First-principles data

[SevenNet-l3i5 (machine-learned potential)] monoclinic SnAsSe2 [P2_1/m, monoclinic]: lowest zone-center optical phonon frequency (negative if imaginary) = -60.78 cm^-1
[MACE-MPA-0 (machine-learned potential)] tetragonal TiRhCu2 [I4/mmm, tetragonal]: lowest zone-center optical phonon frequency (negative if imaginary) = 152.4 cm^-1
[PET-OMat-S (machine-learned potential)] orthorhombic Cu2InSn [Pmmn, orthorhombic], initial space group Pmmn: lowest zone-center optical phonon frequency (negative if imaginary) = 33.56 cm^-1
[SevenNet-l3i5 (machine-learned potential)] orthorhombic dicobalt boride [Fddd, orthorhombic]: lowest zone-center optical phonon frequency (negative if imaginary) = -46.23 cm^-1
[MACE-MPA-0 (machine-learned potential)] orthorhombic WCuAl [Imma, orthorhombic]: lowest zone-center optical phonon frequency (negative if imaginary) = 81.37 cm^-1
[SevenNet-l3i5 (machine-learned potential)] tetragonal Ca3CuN2O [P4/mmm, tetragonal]: lowest zone-center optical phonon frequency (negative if imaginary) = 120.1 cm^-1
[PET-OMAD-S (machine-learned potential)] hexagonal HfBi [P6_3/mmc, hexagonal]: lowest zone-center optical phonon frequency (negative if imaginary) = 58.35 cm^-1
[rVV10] monoclinic C6H6N2OSe2 [P2_1, monoclinic]: lowest zone-center optical phonon frequency (negative if imaginary) = 37.97 cm^-1
[PET-OMat-S (machine-learned potential)] Rh2CoNiAl4 [P4mm]: lowest zone-center optical phonon frequency (negative if imaginary) = 102.8 cm^-1
[PET-MAD-S 1.6+D3(BJ) (machine-learned potential)] rhombohedral KNaLiCu3P2 [R3m, rhombohedral]: lowest zone-center optical phonon frequency (negative if imaginary) = 100.3 cm^-1
[PET-OMat-S (machine-learned potential)] orthorhombic Ni3Fe2Co2 [Imm2, orthorhombic]: lowest zone-center optical phonon frequency (negative if imaginary) = 81.53 cm^-1
[r²SCAN+D3(BJ)] triclinic C4H12F4O2Se2Sn2 [P-1, triclinic], pressure: 1.5 GPa: lowest zone-center optical phonon frequency (negative if imaginary) = 56.84 cm^-1
[DFT-PBEsol] cubic ZrCu4Mg [F-43m, cubic]: lowest zone-center optical phonon frequency (negative if imaginary) = 114.9 cm^-1
[SevenNet-l3i5 (machine-learned potential)] rhombohedral FeInF6 [R-3m, rhombohedral] (remark: not the ground state): lowest zone-center optical phonon frequency (negative if imaginary) = -104.9 cm^-1
[DFT-PBEsol] tetragonal Mg2ZrRh4Ge [P4/mmm, tetragonal]: lowest zone-center optical phonon frequency (negative if imaginary) = 113.4 cm^-1
[DFT-PBEsol] tetragonal Ag2AlH5 [P4/mmm, tetragonal]: lowest zone-center optical phonon frequency (negative if imaginary) = -1240 cm^-1